Simulation summary

One H2O molecule in ZnSnO3 (amorphous) (most favorable site in one cell, center to nearest glass atom 1.4 Å before insertion, shortest contact after insertion 1.35 Å for H–O) was studied in r²SCAN+rVV10 (remark: not checked against measurements; a learned potential made the glass; bonds of the glass change; for the intact gas, which may also react with the glass; the energy may include a settling of the glass), where its insertion energy (from the gas phase, negative when bound) equals -0.52 eV and its ZPE correction to the solution energy equals 0.08 eV.
A complex of Al incorporated on the Si sublattice and Al incorporated on the Si sublattice (Al_Si–Al_Si) in sinoite (Si2N2O) (charge +1, spin 3/2, about C1 symmetry, nucleus: Al with 1 O at 1.68 Å and 3 N at 1.80 to 1.90 Å, part of the defect, 1.86 Å from the atom with the most spin) was studied in r²SCAN on HSE06 geometries (remark: the sign means little, as η is near 1), where its e²qQ/h of ²⁷Al equals -9.60 MHz.